{"compound": "clean Ir(111) surface", "system": "band of the antisymmetric deformation of CH3 bonded to C (4 modes per cell) at the reacting site after the step ZnEt2 → ZnEt* + Et*, cell covering 1.0 square nanometres", "method": "r²SCAN+rVV10", "remark": "not checked against measurements; noisy force constants; the product may have lower forms", "out-of-plane IR intensity per cell [km/mol]": 2.0}
{"compound": "α-cristobalite SiO2(101) with 4.9 NH2 per nm²", "system": "band of the symmetric N-H stretch of weakly hydrogen-bonded NH2 bonded to Si (2 modes per cell) at the reacting site after the step N-H* + HfCl4 → N-HfCl3* + HCl, 1.6 nm² cell", "method": "HSE06-D3(BJ)", "remark": "not checked against measurements; one of several forms of this termination; the product may have lower forms", "out-of-plane IR intensity per cell [km/mol]": 8.9}
{"compound": "NH2/NH-terminated β-Si3N4(0001) (6.0 NH2 nm⁻², 6.0 NH nm⁻²)", "system": "band of the antisymmetric Mo-F stretch of F bonded to Mo (2 modes per cell) at the reacting site after the step N-MoF5* + N2H4 → N-MoF4(NHNH2)* + HF (earlier: MoF6 binds at N-H and loses F as HF; one surface proton had also moved), cell covering 1.5 square nanometres", "method": "PBEsol", "remark": "not checked against measurements; the product may have lower forms; less sure, as it couples to atoms that were held; rough, from few k-points", "sum of the two in-plane components of the infrared intensity per cell [km/mol]": 450}
{"compound": "F-covered amorphous HfO2 (6.7 F nm⁻²)", "system": "band of the antisymmetric Hf-F stretch of F bonded to two Hf (one mode per cell), cell covering 1.2 square nanometres", "method": "r²SCAN+rVV10", "remark": "not checked against measurements; one small patch, and a learned potential made the glass", "out-of-plane IR intensity per cell [km/mol]": 2.6}
{"compound": "bare Si(001)-2×1", "system": "band of the symmetric Si-C stretch of CH bonded to three Si (mixed with the Si-P stretch of PH2 bonded to Si; one mode per cell) at the reacting site after the step PH3(g) → PH2* + H* (at the two atoms of one dimer (bare Si and bare C)), cell covering 2.4 square nanometres", "method": "PBEsol", "remark": "not checked against measurements; the product may have lower forms; less sure, as it couples to atoms that were held", "out-of-plane IR intensity per cell [km/mol]": 4.8}
{"compound": "clean Mo(110) surface", "system": "band of the twist of NH2 bonded to two Mo (one mode per cell) at the reacting site after the step NH3 → NH2* + H* (NH3 dissociates at a bond to H), cell covering 1.1 square nanometres", "method": "rev-vdW-DF2", "remark": "not checked against measurements; the product may have lower forms", "out-of-plane IR intensity per cell [km/mol]": 0.0}
{"compound": "pristine GaN(10-10)", "system": "band of the torsion of CH3 bonded to N (mixed with the skeletal bend at Ga bonded to four N; motion of the slab's own bonds; one mode per cell) at the reacting site after the step SiMe3(NMe2) → SiMe3* + NMe2*, cell covering 1.0 square nanometres", "method": "PBEsol", "remark": "not checked against measurements; the product may have lower forms; less sure, as it couples to atoms that were held; rough, from few k-points", "sum of the two in-plane components of the infrared intensity per cell [km/mol]": 25}
{"compound": "hydroxylated α-Al2O3(0001), with 15.3 bridging OH per nm²", "system": "band of the symmetric Si-C stretch of CH3 bonded to Si (one mode per cell) at the reacting site before the step O-SiMe3* + TiCl4 → O-TiCl3* + SiMe3Cl (earlier: SiMe3(NMe2) binds at O-H and loses NMe2 as HNMe2), 1.4 nm² cell", "method": "PBEsol", "remark": "not checked against measurements", "out-of-plane IR intensity per cell [km/mol]": 5.7}
{"compound": "amorphous InGaZnO4 with a surface OH density of 6.9 nm⁻²", "system": "band of the In-O stretch of OH bonded to Ga and In (mixed with the bend of OH bonded to Ga and In; one mode per cell) at the reacting site before the step O-H* + O-AlCl2* → (O)2AlCl* + HCl (earlier: AlCl3 monomer binds at O-H and loses Cl as HCl), cell covering 1.2 square nanometres", "method": "rev-vdW-DF2", "remark": "not checked against measurements; one small patch, and a learned potential made the glass; other bonds also changed, which the equation doesn't show; less sure, as it couples to atoms that were held", "out-of-plane IR intensity per cell [km/mol]": 0.7}
{"compound": "(2×2)-O/Ru(0001), 0.25 ML in hcp hollow sites", "system": "band of the symmetric C-H stretch of CH3 bonded to C (one mode per cell) at the reacting site after the step ZnEt2 → ZnEt* + Et*, cell covering 1.0 square nanometres", "method": "rev-vdW-DF2", "remark": "not checked against measurements; the product may have lower forms", "out-of-plane IR intensity per cell [km/mol]": 9.5}
{"compound": "clean Ag(111) surface", "system": "band of the rock of CH3 bonded to N (the highest in wavenumber of 3 such; one mode per cell) at the reacting site after the step SiMe3(NMe2) → SiMe3* + NMe2*, cell covering 1.2 square nanometres", "method": "PBEsol", "remark": "not checked against measurements; the product may have lower forms", "out-of-plane IR intensity per cell [km/mol]": 0.9}
{"compound": "clean Cu(100) surface", "system": "band of the rock of CH3 bonded to N (the highest in wavenumber of 4 such; one mode per cell) at the reacting site after the step SiMe3(NMe2) → SiMe3* + NMe2*, cell covering 1.0 square nanometres", "method": "rev-vdW-DF2", "remark": "not checked against measurements; the product may have lower forms", "out-of-plane IR intensity per cell [km/mol]": 1.3}
{"compound": "otherwise clean Si0.75Ge0.25(001)-2×1", "system": "band of the bend of SiH bonded to three Si (mixed with the bend of SiH bonded to Ge and two Si; 2 modes per cell) at the reacting site before the step H* + H* → H2(g) (at the two atoms of one dimer (Si-H and Si-H)), 2.4 nm² cell", "method": "PBEsol", "remark": "not checked against measurements", "out-of-plane IR intensity per cell [km/mol]": 0.0}
{"compound": "clean Al(111) surface", "system": "band of the Mo-F stretch of F bonded to Al and Mo (the 3rd highest in wavenumber of 3 such; one mode per cell) at the reacting site after the step MoF6 → MoF5* + F*, cell covering 1.1 square nanometres", "method": "rev-vdW-DF2", "remark": "not checked against measurements; the product may have lower forms", "out-of-plane IR intensity per cell [km/mol]": 1.1}
{"compound": "hydrogen-terminated germanium (111) with one hydrogen atom on every surface atom", "system": "band of the rock of CH3 bonded to N (the 2nd highest in wavenumber of 3 such; 3 modes per cell) at the reacting site after the step Ge-H* + Hf(NMe2)4 → Ge-Hf(NMe2)3* + HNMe2, cell covering 1.2 square nanometres", "method": "PBEsol", "remark": "not checked against measurements; the product may have lower forms", "out-of-plane IR intensity per cell [km/mol]": 3.6}